* Ag2PdO2 (Immm): BEEF-vdW computed band-gap energy 0.00 eV
* AlGa3Si4O14 (P1, #1): HSE12s computed band-gap energy 6.56 eV
* Li2PbGeSe4 (I-42m): HSE06 computed band-gap energy 2.41 eV
* Mn2Pd5Co (P3m1, #156): r²SCAN computed band-gap energy 0.00 eV
* MgAs2 (Cmce), on the lattice of MgP2: HSE06 computed band-gap energy 0.78 eV
* BiNbO4 (Cmc21): HSE06 computed band-gap energy 3.72 eV; vs experimental value: BiNbO4 (phase not stated): band gap = 2.6 eV
* Mg3Mn3Se2Te4 (P3m1, #156): HSE06 computed band-gap energy 1.58 eV
* Pb3Te4 (C2/m, #12): r²SCAN computed band-gap energy 0.00 eV